DFT results

With DFT-r2SCAN, we obtain for PdAl4Si in R-3m a ρλ along the worst axis of 27.0 ×10⁻¹⁶ Ω m².

With DFT-r2SCAN, we obtain for tetragonal La$_4$Cu$_5$Sb$_8$ in P4mm a ρλ along the worst axis of 910 ×10⁻¹⁶ Ω m².